Simulation summary

GGA-PBEsol run on α-GeTe [R3m], (11-20) surface, 8.3 Å film finished: IP = 4.60 eV
GGA-PBE run on alpha-tungsten(VI) oxide [P4/ncc, no. 130] finished: calculated lowest direct band-gap energy E_dir = 0.945 eV [measured: WO3 (P21/c): smallest direct gap 3.5 eV (direct optical gap, photoelectrochemical)]
LAK run on ordered MoSe₁.₇₅S₀.₂₅ [R3m, no. 160], 2D sheet, 1-layer-thick film (remark: doubtful: it includes the strain energy of another functional's geometry) finished: ΔH_f = -0.67 eV per atom
MACE-MPA-0 (machine-learned potential) run on rock-salt ClK [No. 225], Rb on the K site, 1-in-16 replacement finished: substitution energy = 0.06 eV
GGA-PBEsol run on Au₃CuSn₄(100) surface [C2/m, no. 12], slab thickness = 10.8 Å finished: work function = 4.61 eV
HSE06@PBE run on Si₂N₂O (disilicon dinitride oxide), thin film exposing the (110) face, thickness of about 9 Å, with substitution of the outermost N by P finished: E_vac − E_CBM = 3.48 eV
BLYP run on W3Se5S, sheet finished: calculated largest energy gap near the Fermi level = 1.678 eV, calculated E_LUMO − E_HOMO = 1.678 eV
revPBE run on PbGeSSe(100) surface [Pmn2₁, no. 31], slab thickness = 4.0 Å finished: IP = 4.58 eV
GGA-PBEsol run on CuAu-type NaBi(110) surface, slab thickness = 9.6 Å finished: work function = 3.08 eV
PET-OMAD-S (machine-learned potential) run on AlAs (aluminum arsenide), neutral Liᵢ center, 54-atom simulation cell, Al-rich chemical potentials finished: formation energy = -0.73 eV
PBE+D3(BJ) run on Cu₂AlGaO₄(112̄0) surface [P3̄m1, no. 164], slab thickness = 7.4 Å (remark: doubtful: it includes the strain energy of another functional's geometry) finished: surface energy = 1.63 J/m²
SevenNet-0 (machine-learned potential) run on Pb₄Hf₂ZrSnO₁₂ [Amm2, no. 38] finished: highest zone-center phonon frequency of the computed cell = 781.2 cm⁻¹